{"formula": "MgGeIn2O5", "sg": "P3m1", "xc": "rev-vdW-DF2", "remark": "doubtful", "hole eff. mass (directional harmonic avg.) [m_e]": 2.264}
{"formula": "AlGaSTeSe", "sg": "P1", "case": "-1.5% (100) biaxial strain", "xc": "vdW-DF3-opt2", "hole eff. mass (directional harmonic avg.) [m_e]": 0.516}